hydroxylated monoclinic HfO2(-111) surface (2.3 terminal OH/nm², 2.3 bridging OH/nm²), Cl atom (bonded to Al, and to Hf of the surface) of intact adsorbed AlMe2Cl, coverage 0.76 per nm² by r2SCAN ΔSCF on r2SCAN+rVV10 geometries (remark: not checked against measurements) -> core-level Cl 2p3/2 binding-energy shift (relative to Cl bonded to Al in gaseous AlMe2Cl) -1.59 eV, initial-state part of the Cl 2p3/2 shift (relative to Cl bonded to Al in gaseous AlMe2Cl) -0.16 eV, final-state (screening) part of the Cl 2p3/2 shift (relative to Cl bonded to Al in gaseous AlMe2Cl) -1.43 eV
Ir(111)-(2×2) with 0.25 ML of O in fcc sites, Cl atom (in Cl5W; bonded to W; Cl-W 2.25 Å; one of 2 alike) of reacted WCl6 (split into Cl5W (on Ir and O) and Cl (on Ir)), coverage 0.98 per nm² by RPBE ΔSCF on r2SCAN+rVV10 geometries (remark: not checked against measurements; other products may be lower) -> Cl 2p3/2 BE shift (after adding the work function of the surface without adsorbates, reference: Cl attached to W in WCl6 vapor) -2.02 eV